Computed values

Calculations on intermetallic LaYGaIn (F-43m) with OFR2 yield a D(E) averaged from about 0.2 eV below to about 0.2 eV above E_F of 0.497 states/eV per atom and an average electron speed at the Fermi level of 4.499 10⁵ m/s.